Compound & Symmetry & Case & Functional & Remark & Result \\
\hline
Pd(100) with subsurface interstitial P & - & 1.6 P atoms/nm², most stable site up to 2.15 Å deep & BEEF-vdW on rescaled rev-vdW-DF2 geometries & the same calculation in rev-vdW-DF2 missed its lab check on pure metals; a host atom moved far off its site; metastable, as a structure with a displaced host atom lies lower & solution energy of phosphorus with respect to gaseous PH₃ less 3/2 H₂ (exothermic negative) -1.88 eV; energy relative to adsorbed P 0.70 eV \\
monoclinic zirconium(IV) oxide & - & defect pair of Zr-site La and Zr-site Ti, charge -2, spin 1/2, about C1 symmetry, nucleus: Zr with 7 O at 2.06 to 2.23 Å, 3.27 Å from the atom with the most spin & PBEsol on HSE06 geometries & hardly checked against measurements for such a metal; the isotropic part is numerically unsure by about 3 MHz; the isotropic part lacks core polarization & isotropic ⁹¹Zr HFCC -2.62 MHz \\
gaseous Ge(OH)(iPr-amd)⁻ & - & doublet, rearranged, anion of: (N,N'-diisopropylacetamidinato)(hydroxo)germanium & ωB97X-D3(BJ) & the ion is at best metastable & germanium–oxygen distance 1.883 angstrom; minimum Ge-N distance 2.019 angstrom \\
tetragonal (P42/nmc) Hf₀.₅Zr₀.₅O₂:Ho with Ho at a cation-site fraction of 12.5% and compensating V_O at an O-site fraction of 3.12% & - & stress-free, one quasi-random Hf14Zr14Ho4O62 cell & r²SCAN+rVV10 & - & mean net Bader charge of Ho 2.22 e; mean net Bader charge of Hf 2.73 e; mean net Bader charge of Zr 2.69 e; mean net Bader charge of O -1.37 e \\
amorphous 1:3:6 indium-gallium-zinc oxide & - & Zn atom (bonded to 4 O; 3.51 Å from the defect) at interstitial H (charge +1; as a hydroxyl; nearest metals Ga at 2.4 Å, Ga at 2.5 Å, Zn at 2.8 Å, In at 3.4 Å and Zn at 3.5 Å) & r2SCAN meta-GGA & not checked against measurements; a learned potential made the glass; without the cell's charged background, about 0.2 eV higher per unit of positive charge; with the core hole its sign may differ & initial-state Zn 1s binding energy relative to the average for zinc in the defect-free film -0.19 eV; defect-induced initial-state shift in the Zn 1s binding energy of the same atom 0.08 eV \\
CH₂CO* → CHCO* + H* on Cu(111) & - & - & RPBE//rev-vdW-DF2 & - & ETS − E(gas-phase reactant) 1.24 eV \\
HfN (hafnium(III) nitride) & #225 & vacancy-mediated migration of Cd, on N's site, paired with a vacancy of N & r2SCAN meta-GGA & not checked against measurements; activation energies built on it missed their lab check & activation energy for migration in three dimensions 3.19 eV; energy of the highest solute–vacancy exchange transition state above the lowest-energy solute–vacancy pair 2.76 eV \\
β-ZrF₄(100) with one added ZrF₄ unit & - & ligand transfer F* + AlCl3 → Cl* + AlFCl2, which hands Cl to the added Zr atom (originally bonded to 6 F), 1.54 nm² cell & rev-vdW-DF2//r²SCAN+rVV10 & r2SCAN+rVV10 missed its lab check on barriers; a lower path may exist & ΔE‡ relative to the adsorbed state 0.78 eV; transition-state energy relative to the separated reactants -0.74 eV; barrier for the reverse step, starting from the adsorbed products 0.17 eV; highest overall barrier between any state and a later state, with the desorption step counted 1.55 eV \\
non-crystalline SiO₂ with 4.1 F atoms per square nanometre & - & etch step (*O)3SiF + Cl(g) → (*O)2SiClF + *O• (Cl• breaking the Si-O back bond, from the Si side), at a site where one Si atom starts bonded to F at 1.56, O at 1.61, O at 1.62, O at 1.63 Å, 1.45 nm² cell & transition-state theory on HSE06-D3(BJ)//r²SCAN+rVV10 with a ωB97M-V cluster correction & r2SCAN+rVV10 missed its lab check on barriers; one patch of a glass that a learned potential made; one site of one small amorphous model; semilocal DFT tends to lower or remove radicals' barriers; the surface is metastable, as it has a lower form; without the halogen atom's spin-orbit coupling & log10 of the pseudo-first-order rate constant in s⁻¹ per free site, from the gas at 1 Torr and 25 °C -15.1; log10 of the pseudo-first-order rate constant in s⁻¹ per free site, from the gas at 1 Torr and 250 °C -7.0; log10 of the pseudo-first-order rate constant in s⁻¹ per free site, from the gas at 1 Torr and 600 °C -2.6 \\
dissociation of adsorbed SiH₂I₂ into adsorbed SiHI₂ and adsorbed H on Ni-terminated δ-Ni₂Si(100), axes ordered b < a < c, at a CH₂CHCH₂ precoverage of 2.9 nm⁻² & - & 1.05 nm² cell & optB88-vdW//rev-vdW-DF2 & the same calculation in rev-vdW-DF2 missed its lab check on clean surfaces' barriers; the layer rearranges into a higher form than its reference, and a lower one may exist; it may split as it lands & Ea from the adsorbed reactant 0.06 eV \\
amorphous-phase InGaZnO₄ & - & O atom (bonded to 2 In and 1 Ga; 2.97 Å from the defect) at an O vacancy holding one H (charge -1; as H on metal; the missing O was bonded to 1 In and 2 Ga; nearest metals Ga at 1.7 Å, Ga at 1.8 Å, In at 2.4 Å, Zn at 2.8 Å and Zn at 3.2 Å) & r2SCAN meta-GGA & not checked against measurements; a learned potential made the glass; metals trap two of the electrons, and in HSE06 such forms are almost never as stable as charge +1; without the cell's charged background, about 0.2 eV higher per unit of positive charge; with the core hole its sign may differ & initial-state O 1s binding energy relative to the average for oxygen in the defect-free film -0.75 eV; defect-induced initial-state shift in the O 1s binding energy of the same atom -0.17 eV \\
polar o-phase (Pca21) Hf₀.₅Zr₀.₅O₂ (001) film with 6 layers of metal ions and vacuum on both sides & - & polar axis c, Hf and Zr in alternate planes, 1×2 cell, with 2 × (OH⁻ added on the positive face and H⁺ added on the negative face), doped with 1 Ce for Hf per 53 Å² cell, dopants in the outermost cation layer at the polarization's negative face & r²SCAN on r²SCAN+rVV10 geometries & the same calculation in r2SCAN+rVV10 missed its lab check & ΔE_seg(Ce) relative to the middle of the film, < 0 if favorable -0.970 eV per Ce \\
MgO & Fm-3m & Ga on Mg's site next to interstitial H, charge +1, spin 1/2, about C4v symmetry, nucleus: Mg with 6 O at 2.04 to 2.20 Å and 1 H at 2.28 Å, 2.28 Å from the atom with the most spin, mean of 4 alike & HSE06 hybrid DFT & this charge is never the stable one; the isotropic part lacks core polarization & smallest-magnitude principal value of the ²⁵Mg hyperfine tensor 0.22 MHz; ²⁵Mg HFC principal component Aii (middle in magnitude) 0.64 MHz; largest-magnitude principal value of the ²⁵Mg hyperfine tensor 0.72 MHz \\
the first transition state in the aqueous oxidation of the Si-Si bond of SiH(SiH3)(OH)-SiH3 (a cluster model of silicon) by H2SO5 & - & 3 further explicit waters, etchant at 1 mol/L, its parts already together, multistep oxidation; at this point: Si-O forms and H transfer & ωB97M-V/SMD//B3LYP-D4 & - & bond order (Wiberg) of the Si–Si linkage to the departing fragment 0.96; central Si atomic charge (IAO) 0.67 e; partial charge on the leaving silicon from intrinsic atomic orbital analysis 0.38 e; WBI of the forming Si–O bond 0.25 \\
interstitial Ni in organosilicate glass (SiCOH) with CH₂ making up a quarter of the inter-silicon bridges & - & charge 0, mean over cells' lowest sites & r²SCAN+rVV10 on r²SCAN geometries & not checked against measurements; the glass is a bond-switching model & formation energy in the Ni-rich limit (bulk Ni reference) 2.81 eV; insertion energy relative to an isolated Ni atom -2.04 eV \\
HfZrO4 & Pc & Ta on Hf's site, polar orthorhombic phase, Hf and Zr in alternate (001) planes, charge -1, spin 1, about C1 symmetry, nucleus: O with 1 Hf at 2.09 Å, 1 Zr at 2.10 Å and 1 Ta at 2.11 Å, 2.11 Å from the atom with the most spin & HSE06 hybrid DFT & - & spin-up minus spin-down p occupation in the atom's PAW sphere -0.002 electrons \\
alpha-gallium mononitride & - & defect pair of N-site As and Ga-site Li, charge -1, spin 1/2, about C3v symmetry, nucleus: As with 3 Ga at 2.30 Å and 1 Li at 2.39 Å, part of the defect and with the most spin & r²SCAN on HSE06 geometries & the isotropic part lacks core polarization; in a test radical the isotropic part was over 25% off the all-electron value & isotropic hyperfine coupling to arsenic-75 590 MHz; axial hyperfine interaction parameter b for ⁷⁵As (where A∥ = a + 2b) 171 MHz \\
H-terminated Ge(110) (one H per top Ge atom) with 8.8 H per nm² replaced by Br & - & reaction H(surface) + HBr(g) → Br(surface) + H2(g), 1.36 nm² cell & RPBE//r²SCAN+rVV10 & r2SCAN+rVV10 missed its lab check on metals; a rebuilt layer, which a real surface needn't reach & average reaction energy from zero to this coverage -0.32 eV; mean reaction energy between 6.6 nm⁻² and this coverage -0.15 eV \\
reaction CF* → C* + F* on Ru(0001) precovered with 3.9 CN per nm² & - & 1.02 nm² cell & r²SCAN+rVV10//rev-vdW-DF2 & the same calculation in rev-vdW-DF2 missed its lab check on clean surfaces' barriers & Ea from the adsorbed reactant 1.17 eV; reverse barrier height, Eb,rev, from products at infinite separation on the surface 1.16 eV; ETS(covered) − ETS(clean), both relative to the gas phase 0.54 eV \\
one adsorbed Ga atom on the bare (110) surface of RuAl & - & - & transition-state theory on r²SCAN+rVV10 with rev-vdW-DF2's prefactor & this method missed its lab check on barriers; the program warned about an electronic state; the slab's magnetism may be an artefact & jump rate per path in the next-easiest direction after the easiest at 25 °C 0.0017 s⁻¹; jump rate per path in the next-easiest direction after the easiest at 100 °C 2.1 s⁻¹; jump rate per path in the next-easiest direction after the easiest at 250 °C 7000 s⁻¹; jump rate per path in the next-easiest direction after the easiest at 400 °C 620000 s⁻¹ \\
CuAu-type In₀.₅Ga₀.₅As & - & defect pair of In-site Si and an interstitial H atom, In and Ga in alternate (001) planes (the real alloy is mostly random), charge 0, Cs symmetry & r2SCAN meta-GGA & - & bond length r(H–Si) at the defect centre (64-site cell, one-point Brillouin-zone sampling) 1.517 angstrom; net μ_spin 0 μ_B \\
ferroelectric orthorhombic hafnium(IV) oxide & - & O-site C, on the O site with 4 Hf neighbours at a mean 2.18 Å, net spin 1 μB at charge +3 and 0 μB at charge +2 & DD-r²SCAN & it has rearranged away from the named sites; such values missed their lab check & vertical emission energy for radiative capture of an electron by the defect in charge state +3 2.28 eV; vertical photoionization energy for electron emission from charge state +2 4.74 eV; vertical luminescence energy for valence-band hole capture, initial defect charge +2 2.14 eV; vertical excitation energy from the VBM to the defect level, initial charge state +3 4.60 eV \\
β-phase Ga₂O₃ (010) facet with a hydroxyl layer of 5.8 terminally bound and 5.8 bridge-bonded OH per nm² & - & C atom (in C2H6GaO3; bonded to 3 H and O) of the adsorbed product of the step O-GaMe2* + O3 → O-GaMe(OOOMe)* (earlier: GaMe3 binds at O-H and loses Me as CH4), coverage 0.73 per nm² & r²SCAN ΔSCF on r²SCAN+rVV10 geometries & not checked against measurements; the product may have lower forms & shift in carbon 1s binding energy from that of carbon bonded to 3 H and Ga in trimethylgallium vapour 1.56 eV; initial-state C 1s CLS vs. C bonded to 3 H and Ga in gas-phase GaMe3 2.02 eV; final-state effect on the carbon 1s binding-energy shift relative to carbon bonded to 3 H and Ga in gas-phase trimethylgallium -0.46 eV \\
amorphous 2:3:1 indium-gallium-zinc oxide & - & O atom (bonded to 3 Ga; 2.75 Å from the defect) at interstitial H (charge -1; as H on metal; nearest metals Ga at 1.5 Å, Ga at 2.4 Å, Ga at 2.8 Å, Ga at 3.1 Å and Ga at 3.3 Å) & HSE06 on r²SCAN geometries & such values missed their lab check; a learned potential made the glass; usually not the lowest form at this charge; includes a lasting rearrangement of the glass & ¹⁷O QCC (C_Q) 4.66 MHz \\
AlHI adsorbed on Al-terminated Ni2Al3(10-11) & - & - & rev-vdW-DF2 & - & shortest Al(adsorbate)–Al(surface) bond length 2.69 angstrom; smallest bond length between H of the adsorbate and Al of the surface 1.73 angstrom; Al–H bond distance in the adsorbate 1.75 angstrom; Al–I bond distance in the adsorbate 2.53 angstrom \\
clean (110) surface of tantalum & - & C atom (in C6H18N3Si; bonded to 3 H and N; 3.9 Å above the adsorbate-free surface's top heavy atom) of reacted SiH(NMe2)3 (split into C6H18N3Si (on Ta) and H (on Ta)), coverage 0.81 per nm² & r²SCAN ΔSCF on r²SCAN+rVV10 geometries & its lab check passed, but had no case like this; other products may be lower & C 1s core-level binding energy relative to EF (calibrated against one experimental peak) 285.69 eV \\
H loss from SiH₃N(CH₃)₂* to give SiH₂N(CH₃)₂* and H* on the Si-terminated (101̄2) facet of NbSi₂ already carrying 16.3 F adatoms per nm² & - & 1.53 nm² cell & harmonic transition-state theory on optB88-vdW//rev-vdW-DF2 & the same calculation in rev-vdW-DF2 missed its lab check on clean surfaces' barriers; the layer has a lower arrangement that the search missed; the surface itself rearranges; the layer rearranges into a higher form than its reference, and a lower one may exist; may include a further rebuilding of the surface; may be too fast, as any rise to the separated fragments isn't counted & log10 of the probability of reaction per impinging gas molecule at 300 °C, provided the layer does not block it -8.1 \\
WO₃ (tungstia) & #14 & W-site Ir & r2SCAN meta-GGA & - & Bader charge on Ir for defect charge state q = +3 2.75 e; Bader charge on Ir for defect charge state q = +2 2.64 e; Bader charge on Ir for defect charge state q = +1 2.54 e; Bader charge on Ir for defect charge state q = 0 2.42 e; Bader charge on Ir for defect charge state q = -1 2.27 e; Bader charge on Ir for defect charge state q = -3 1.96 e \\
layered hexagonal AlN co-doped with 8.33 cat% B and 8.33 cat% La, held flat & - & stress-free, one quasi-random Al40B4La4N48 cell & DFT-LDA & not checked against measurements & energy above the wurtzite phase 263.1 meV per formula unit \\
O-vacancy–Cl complex near the interface of non-crystalline Al₂O₃ on ZnO(112̄0) & - & 0.5 Å into the amorphous Al2O3 from interface 1 & r2SCAN meta-GGA & one site in one model; a lower structure may be missing; not checked against measurements & passivation reaction energy relative to Cl₂ molecules, with the Fermi level at ZnO midgap (negative if exothermic) -0.10 eV; passivation ΔE (exothermic negative) for reaction with HCl giving off 1/2 H₂, Fermi level at gap center of ZnO 0.87 eV \\
NbP (niobium monophosphide) & #109 & isolated 0.66 nm thick (112) slab, 6 atomic layers, unlike faces with the top one Nb-terminated, with 3.4 N atoms/nm² adsorbed in an ordered layer on the top face, 300 K, current along [11-1] & RPBE on rescaled r²SCAN geometries & not checked against measurements; functionals differ widely on its moments; very sensitive to the Fermi level & Sharvin conductance per unit width 1.86 G₀/nm; ballistic conductance per unit cross-sectional area 0.218 ×10¹⁵ S/m²; ratio of ballistic conductance per cross-sectional area to that of the bulk 5.92; electrical conductivity normalized to the bulk value for the same constant relaxation time 2.96; ballistic conductance relative to the clean film along the same crystal direction 0.551 \\
amorphous In-Zn-O with In:Zn = 2:1 & - & Zn atom (bonded to 5 O; 3.91 Å from the defect) at an O vacancy (charge 0; the missing O was bonded to 1 In and 3 Zn; nearest metals Zn at 1.9 Å, In at 2.2 Å, Zn at 2.3 Å, Zn at 2.3 Å and In at 3.3 Å) & HSE06 on r²SCAN geometries & such values missed their lab check; a learned potential made the glass; includes a lasting rearrangement of the glass & ⁶⁷Zn quadrupole coupling C_Q (eQV_zz/h) -23.3 MHz \\